Formula; Symmetry; Case; lab value; Functional; Remark; Result
C2InSbZr3; R3m, #160; -; -; r2SCAN; -; net magnetic moment μ 0.00 μ_B/atom
N4ZnZr6; Cmcm, #63; -; -; r2SCAN; -; "shear modulus G 110 GPa; Young modulus 277 GPa"
PtSnI6; R-3; (11-20) surface; -; r2SCAN+rVV10; -; ionization potential (IP) 5.96 eV
BaTiO3; P63/mmc; -; BaTiO3 (tetragonal, P4mm): density 6.02 g/cm³ (calculated from crystal structure); r2SCAN; -; "mass density 5.70 g/cc; energy relative to competing phases 33 meV atom⁻¹; cohesive energy per atom 6.42 eV per atom"
DyNaTe2; R-3m, #166; -; -; r2SCAN+rVV10; 4f moments left out; net magnetic moment μ 0.00 μ_B/atom
La2Th; P6/mmm; -; -; r2SCAN+rVV10; -; "shear modulus G 10 GPa; Young modulus 27 GPa"
ScZr2N3; Pnma; -; -; r2SCAN; -; "mass density 6.31 g/cc; energy relative to competing phases 2 meV atom⁻¹; cohesive energy per atom 7.01 eV per atom; total density of states (TDOS) at EF 0.26 per eV per atom"
Ga6O14Sr4; R3, #146; (21-31) surface plane; -; r2SCAN; -; surface formation energy 1.09 J/m^2
Os2Pr; P63/mmc, #194; -; -; r2SCAN+rVV10; -; ΔEf -0.06 eV per atom
CuLi7O12Si4; P1, #1; -; -; r2SCAN; -; atomic volume 10.0 Å^3/atom
GeRu3; P4/mmm, #123; (102) surface plane, slab: large; -; r2SCAN; -; ΔE_F* (r2SCAN) -0.34 eV
LiSrBiMoO6; P21; -; -; r2SCAN; -; calculated Eg 2.60 eV